- rock-salt hafnium carbide(110) surface, 6.5 Å thick: DFT-PBE DOS within ~0.2 eV of E_F 0.254 states/eV per atom
- PdSi, (100) film, about 11 Å thick, with Al for the outermost Si: DFT-PBEsol DOS within ~0.2 eV of E_F 0.471 states/eV per atom
- hcp Li [P63/mmc], (0001) surface, 12.7 Å film: DFT (LDA) DOS within ~0.2 eV of E_F 0.531 states/eV per atom
- PtCu4, (001) film, about 13 Å thick ({110} on the underlying cubic axes), with Ag for the outermost Cu: WC DOS within ~0.2 eV of E_F 0.383 states/eV per atom
- δ′-niobium nitride [P6_3/mmc]: DFT-PBE DOS within ~0.2 eV of E_F 0.199 states/eV per atom, average band velocity magnitude at E_F 4.745 10⁵ m/s
- rutile vanadium dioxide(100) surface, 6.8 Å thick: DFT-PBEsol DOS within ~0.2 eV of E_F 0.427 states/eV per atom, largest atomic spin magnetic moment 1.443 μB
- C38-type manganese aluminum germanide(001) surface, 17.5 Å thick: DFT-PBEsol DOS within ~0.2 eV of E_F 0.575 states/eV per atom, spin polarization near the Fermi level -23.36 %, largest atomic spin magnetic moment 2.053 μB
- Mo6C5(110) surface [C2/m], 8.9 Å thick: DFT (r2SCAN) DOS within ~0.2 eV of E_F 0.432 states/eV per atom
- α-Ti [P63/mmc], (0001) surface, 13.9 Å film: RPBE DOS within ~0.2 eV of E_F 1.523 states/eV per atom
- CoNiSi4(11-20) surface [R-3m], 3.8 Å thick: DFT-PBE DOS within ~0.2 eV of E_F 0.499 states/eV per atom
- ZrN, (10-10) film, about 8 Å thick, with Ta for the outermost Zr: DFT-PBEsol DOS within ~0.2 eV of E_F 0.330 states/eV per atom
- HfSi2 [Fddd], (100) surface, 3.8 Å film: DFT-PBE DOS within ~0.2 eV of E_F 0.514 states/eV per atom